First-principles data

Crystal & Case & Functional & Remark & Segregation energy at the most stable site, relative to an interstitial site in bulk Ru (negative = favorable segregation) [eV] \\
\hline
H at the (10-11)[1-210] symmetric tilt grain boundary in hcp Ru & one solute atom per 0.66 nm² & DFT (r2SCAN) & this method missed its lab check & -0.06 \\